Crystal; Symmetry; Case; Functional; Remark; Result
Ta2WCN2; Amm2; (010) surface, 5.8 Å film; PET-MAD-S 1.6 (machine-learned potential); -; specific surface energy 3.40 J/m²
ZrSn2GeSi2N8; Pm; -; DFT (LDA); doubtful; m_h* (harmonic average over directions) 8.548 m_0
SnPbSi2Ge4; I-4; -; PET-OMAD-S (machine-learned potential); -; mean atomic volume 25.1 Å³ per atom
indium gallium aluminum antimonide (InGa4AlSb6); Pm; -; PBE0; doubtful: it includes the strain energy of another functional's geometry; excess enthalpy over a mechanical mixture of Pm In5AlSb6 and Pm Ga5AlSb6 8.669 meV/atom